When a nickel interstitial in tetragonal Ti₂CN (I4₁/amd) (an ordered alloy) is calculated with r²SCAN, the QTAIM atomic charge q(Ni) is 0.20 e, the magnetic moment on the Ni atom is 0 μ_B, the Ω_rel is 16.0 Å3, the d_min(Ni-C) is 1.92 Å, the d_min(Ni-N) is 1.92 Å and the d_min(Ni-Ti) is 2.16 Å.

When the band of the bend of OH bonded to two Ir (2 modes per cell) at the reacting site before the step OH* → O* + H* (earlier: OH is adsorbed alone) on bare Ir(111) surface (1.0 nm² cell) is calculated with PBEsol (remark: not checked against measurements), the IR intensity per cell from the dynamic dipole normal to the surface is 63 km/mol.

When an α-In₂Se₃-type monolayer of AlGaSe₂Te with Se-Al-Te-Ga-Se stacking from the bottom (the polar form is the one with its fourfold metal below, in a form with the polarity reversed, on its own relaxed lattice) is calculated with PBEsol (remark: not checked against measurements; rough, as the gap is nearly or fully closed; the gap closes away from the polar form, so it's sensitive to the k-mesh; the polar form is unstable), the energy relative to the polar phase is -380.62 meV per 5-atom cell.

We ran r²SCAN+rVV10//rev-vdW-DF2 on Ru(MeCp)2 adsorbed on Ru(0001) precovered with 7.5 CO per nm² (1.59 nm² cell) (remark: the same calculation in rev-vdW-DF2 missed its lab check on clean surfaces) and found that its adsorption energy E_ads (negative = bound) is -2.01 eV and its ΔΔE_ads vs. clean surface (positive = weaker binding) is -0.37 eV.

When vacancy-assisted cadmium migration in cubic cobalt disilicide (CoSi₂) (Fm3̄m) (on Si's site, paired with a vacancy of Si, rich limits set by the pure elements or spontaneous vacancies, ignoring other compounds) is calculated with PBEsol on r²SCAN geometries (remark: the same calculation in r2SCAN missed its lab check; a structure wasn't relaxed in its final electronic state; diffusion in real samples may be far faster), the Co-rich activation energy for diffusion via equilibrium vacancies is 2.35 eV and the Si-rich activation energy for diffusion via equilibrium vacancies is 3.22 eV.

We ran r²SCAN on BeTe (F-43m) (in tension along [100], other stresses relaxed) and found that its energy relative to the unstrained structure at 15% tensile strain is 127.3 meV atom⁻¹, its energy relative to the unstrained structure at 17.5% tensile strain is 171.9 meV atom⁻¹, its energy relative to the unstrained structure at 20% tensile strain is 222.4 meV atom⁻¹, its energy relative to the unstrained structure at 22.5% tensile strain is 278.3 meV atom⁻¹, its energy relative to the unstrained structure at 25% tensile strain is 339.3 meV atom⁻¹ and its energy relative to the unstrained structure at 27.5% tensile strain is 404.8 meV atom⁻¹.

We ran r²SCAN on a freestanding nanowire (growth direction [21̄1̄0], diameter 1.07 nm) of hexagonal tantalum disilicide (TaSi₂) (P6₂22) (30 atoms per repeat, as Ta10Si20, 300 K, current along the wire, by projection on atomic spheres) (remark: partly reconstructed from the ideal cut; magnetic here, unlike the bulk, perhaps spuriously; functionals differ widely on its moments) and found that its G_undercoordinated/G_total (ballistic) is 83.0 %.

We ran PBEsol on perovskite PbZrO3 (stress-free, space group R3c, pseudocubic axes a ≤ b ≤ c) (remark: the same calculation in r2SCAN+rVV10 missed its lab check; the cell is polar, so this may be a frozen ferroelectric's response) and found that its b-axis soft-mode contribution normalized to the b-axis ionic dielectric constant is 0.15 and its proportion of the ionic dielectric response along c arising from the soft phonon is 0.15.

We ran r²SCAN on a Zn atom (bonded to 4 O; 3.51 Å from the defect) at interstitial H (charge +1; as a hydroxyl; nearest metals In at 2.6 Å, Ga at 2.7 Å, In at 2.7 Å, In at 2.9 Å and In at 3.0 Å) in amorphous In-Ga-Zn oxide (In:Ga:Zn = 3:1:1) (remark: such values missed their lab check; a learned potential made the glass; the sign means little, as η is near 1) and found that its C_Q (e²qQ/h) of ⁶⁷Zn is -26.3 MHz and its η_Q is 0.95.

We ran r²SCAN+rVV10 on rescaled r²SCAN geometries on S bound to the N vacancy in orthorhombic molybdenum mononitride (MoN) (Pnma) (S next to 6 Mo and 6 N, including the vacancy's formation, S taken from S2 gas, removed N referred to the pure element) (remark: not checked against measurements; the defect's cell may have distorted, which slightly raises its energy) and found that its E_sol (no ZPE) is 1.24 eV and its E_sol incl. r2SCAN ZPE is 1.30 eV.

When Ga on Zr's site next to Ta on Zr's site in monoclinic ZrO2 (P21/c) (charge +1, spin 1/2, about C1 symmetry, nucleus: Ta with 7 O at 1.95 to 2.26 Å, part of the defect, 4.1 Å from the atom with the most spin) is calculated with DD-PBE0 on HSE06 geometries (remark: transition-metal guests' couplings missed their lab check; a lower, rearranged state exists; the isotropic part lacks core polarization), the axial component b of the ¹⁸¹Ta hyperfine tensor (A∥ = A_iso + 2b) is 0.26 MHz.

We ran rev-vdW-DF2 on the band of the skeletal bend at C bonded to Mo and O (mixed with the skeletal bend at Mo bonded to five C and O; skeletal bend at O bonded to C and Hf; the highest in wavenumber of 4 such; 2 modes per cell) at the reacting site after the step Mo(CO)6 → Mo(CO)5* + CO on (1̄11) facet of monoclinic HfO₂ hydroxylated to 2.3 terminal and 2.3 bridging OH sites per nm² (1.3 nm² cell) (remark: not checked against measurements; the product may have lower forms) and found that its IR intensity per cell from the dynamic dipole normal to the surface is 0.7 km/mol.